Calculated properties

formula & symmetry & functional & isotropic shear modulus μ (Hill approximation) [GPa] & Hill-averaged Young's modulus [GPa] & highest Γ-point phonon frequency of the simulation cell [cm^-1] & ΔH$_{mix}$ relative to Bi$_2$Te$_2$S (C2/m) and Bi$_2$Se$_2$S (C2/m) [meV atom⁻¹] & Poisson's ratio (Voigt–Reuss–Hill average) \\
\hline
Bi2TeSeS & C2/m & PET-MAD-S 1.6+D3(BJ) (machine-learned potential) & 16.17 & 40.58 & 201.3 & -0.375 & 0.255 \\